Simulation summary

* reaction HI* → H* + I* on Si-terminated PtSi(011) (axes b < a < c) precovered with 6.3 I per nm², in-plane cell area 1.58 nm²: rev-vdW-DF2 (remark: this method missed its lab check on clean surfaces' barriers; the surface itself rearranges; the clean surface's value is doubtful) energy of the transition state less that on the clean surface, both relative to the gas 0.84 eV
* reaction Si2H6* → 2 SiH3* on Si-terminated tetragonal WSi2(112) precovered with 4.8 CH3 per nm², in-plane cell area 1.24 nm²: harmonic transition-state theory on rev-vdW-DF2 (remark: this method missed its lab check on clean surfaces' barriers; the barrier may be too high, as the path starts above the reactants' lowest state; the layer rearranges into a higher form than its reference, and a lower one may exist) log10 of the forward rate constant in s⁻¹ (200 °C) -7.0, log10 of the forward rate constant in s⁻¹ (300 °C) -3.8, log10 of the forward rate constant in s⁻¹ (400 °C) -1.5, log10 of the backward rate constant in s⁻¹ (300 °C, per site at unit coverages) -1.3, log10 of the reaction probability per collision from the gas (300 °C, if the layer doesn't block it) -17.2
* otherwise bare β2(2×4)-reconstructed InAs(001) surface, reaction C2H5* → H* + C2H4(g) (β-hydride elimination; the group's β H atom goes to a surface As atom that is bonded to its site) at a threefold atom at the trench's edge and the dimer atom that it bears (In-C2H5 and bare As), A = 2.96 nm² per surface cell: RPBE//r2SCAN+rVV10 (remark: not checked against measurements) reaction energy (to the separated products) 0.60 eV, reaction energy (to the adsorbed products, before desorption) 0.88 eV, desorption energy of the gaseous product -0.27 eV
* initially bare tetragonal SrTiO3(001), TiO2-ended, after adsorbing 5.0 HF per nm², removal of one surface atom as TiF4(g), 1.21 nm² cell: rev-vdW-DF2//r2SCAN+rVV10 (remark: not checked against measurements; a rebuilt layer, which a real surface needn't reach; an upper bound) removal energy (at the easiest site found, with any ligands taken from the surface) 5.28 eV
* HfZrO4 in Pc, La on Zr's site next to Y on Hf's site, polar orthorhombic phase, Hf and Zr in alternate (001) planes, charge -1, spin 1/2, about C1 symmetry, nucleus: Y with 7 O at 2.19 to 2.31 Å, part of the defect, 4.5 Å from the atom with the most spin: r2SCAN on HSE06 geometries (remark: this charge is never the stable one; the isotropic part lacks core polarization) isotropic ⁸⁹Y hyperfine coupling a -0.08 MHz, axial ⁸⁹Y hyperfine coupling b (A∥ = a + 2b) -0.05 MHz
* gaseous IrCl3, name: iridium trichloride: G0W0@ωB97X-D3(BJ)//ωB97X-D3(BJ) (remark: not checked against measurements) binding energy of occupied level 1 (counted from the highest, with levels of like energy grouped) 9.6 eV, binding energy of occupied level 2 (counted from the highest, with levels of like energy grouped) 9.9 eV, binding energy of occupied level 3 (counted from the highest, with levels of like energy grouped) 10.2 eV, binding energy of occupied level 4 (counted from the highest, with levels of like energy grouped) 10.4 eV, binding energy of occupied level 5 (counted from the highest, with levels of like energy grouped) 10.6 eV, binding energy of occupied level 6 (counted from the highest, with levels of like energy grouped) 11.5 eV
* amorphous indium gallium zinc oxide with an atomic ratio of In:Ga:Zn = 2:3:1, Ga atom (bonded to 4 O; 3.19 Å from the defect) at interstitial H (charge -1; as H on metal; nearest metals Zn at 1.6 Å, Ga at 1.7 Å, Ga at 3.2 Å, Ga at 3.5 Å and Zn at 3.6 Å): r2SCAN (remark: such values missed their lab check; a learned potential made the glass; usually not the lowest form at this charge; the sign means little, as η is near 1) quadrupole coupling C_Q of ⁷¹Ga -25.9 MHz, field-gradient asymmetry η 0.98
* V_O+H near the interface of Al2O3 and In-terminated InAs(001), 0.4 Å into the amorphous Al2O3 from interface 1, the upper cation-terminated (001) face of InAs against Al2O3: HSE06 (remark: one site in one model; includes a wider rearrangement of the stack; a lower structure may be missing; the passivant doesn't stay bonded at the defect; its depth differs with its charge; not checked against measurements) binding energy (positive if bound) relative to a free H atom (Fermi level at the VBM of InAs) 2.37 eV